Simulation summary

According to DFT (r2SCAN), KPuO(AsO4) in C2/c has a CBM effective mass of 4.40 m0.
At the r²SCAN+rVV10 level, SrZn<sub>2</sub>Bi<sub>2</sub> in P-3m1, trigonal shows a 400–700 nm absorption cross section per volume of a sphere in water in the small-particle limit of 6.9 μm²/μm³ and a 700–1350 nm absorption cross section per volume of a sphere in water in the small-particle limit of 1.8 μm²/μm³.
At the DFT (r2SCAN) level, CaScZn<sub>17</sub> in R3m, rhombohedral shows a ΔH<sub>f</sub> of -0.21 eV per atom.
According to DFT (r2SCAN), Sr<sub>3</sub>MgGeN<sub>4</sub> in Pnna, orthorhombic has an electron DOS effective mass of 0.31 m0, a conduction band effective density of states N<sub>c</sub> at room temperature of 4.3e+18 cm^-3, an energy separation between the two lowest conduction bands of 0.93 eV, a hole effective mass m<sub>h</sub>* of 2.2 m0, a m*<sub>DOS</sub>,h of 2.1 m0 and a N<sub>v</sub> at room temperature of 7.4e+19 cm^-3.
At the DFT (r2SCAN) level, BaMg<sub>6</sub>In<sub>4</sub> in P-6m2, hexagonal shows an electronic density of states at the Fermi level N(E<sub>F</sub>) of 0.29 per eV per atom.
According to DFT (r2SCAN), Sc8Ga2Al in Immm has a magnetization M of 0.00 μB/atom.
According to DFT (r2SCAN), Ni<sub>2</sub>Al<sub>5</sub> in P6<sub>3</sub>/mmc, hexagonal has an interband imaginary permittivity ε″ at 3 eV of 16 and an interband imaginary permittivity ε″ at 5 eV of 9.4.
According to DFT (r2SCAN), Pt<sub>2</sub>Ag<sub>3</sub>Zn<sub>4</sub> in C2/m, monoclinic has a maximum ρλ over the transport axes of 16.2 ×10⁻¹⁶ Ω m².
At the r²SCAN+rVV10 level, C<sub>15</sub>H<sub>16</sub>AlN<sub>3</sub>O in P-1, triclinic shows a V/N of 9.1 Å^3/atom.
According to r²SCAN+rVV10, BaP in P-62m, hexagonal has a G-modulus of 18.9 GPa, a tensile modulus of 49.2 GPa, a Poisson's coefficient ν of 0.30, a density of 4.23 g/cm3, a bulk modulus of 41.1 GPa and an A<sub>U</sub> of 0.17.
At the DFT (r2SCAN) level, KAg<sub>2</sub>ZrF<sub>8</sub> in P-1, triclinic shows an electron m* at 15° relative to [101] of 12 m0 and an electron effective mass m* along a direction tilted 15° from the reciprocal axis b* of 40 m0.
According to DFT (r2SCAN), WRu<sub>3</sub> in I4/mmm, tetragonal has a G-modulus of 175 GPa, a tensile modulus of 446 GPa, a Poisson's coefficient ν of 0.28, a density of 14.3 g/cm3, a bulk modulus of 333 GPa and an A<sub>U</sub> of 0.77.
At the DFT (r2SCAN) level, Sc8C3OS4 in R-3m shows an interband imaginary permittivity ε″ at 0.5 eV of 5.2, an interband imaginary permittivity ε″ at 0.75 eV of 1.4, an interband imaginary permittivity ε″ at 1 eV of 0.94, an interband imaginary permittivity ε″ at 1.25 eV of 0.64, an interband imaginary permittivity ε″ at 1.5 eV of 0.87 and an interband imaginary permittivity ε″ at 2 eV of 3.9.
According to DFT (r2SCAN), Ce<sub>3</sub>PdPt<sub>2</sub>Sn<sub>3</sub> in P-62m, hexagonal has a site-projected magnetic moment of Ce of 0.98 Bohr magnetons.
According to r²SCAN+rVV10, C8H8Br2 in P21/c has a bulk-to-shear modulus ratio of 1.76, a longitudinal wave velocity of 3.13 km/s, a transverse elastic wave velocity v<sub>t</sub> of 1.78 km/s, a mean sound velocity v<sub>m</sub> of 1.98 km/s, a Debye temp. of 264 K and a minimum lattice contribution to the thermal conductivity of 0.75 W/mK.
At the r²SCAN+rVV10 level, SrCuTe2Se4 in I-42m shows a Cu–Se nearest-neighbor distance of 2.41 Å, a Te–Se nearest-neighbor distance of 2.76 Å and a Sr–Se nearest-neighbor distance of 3.29 Å.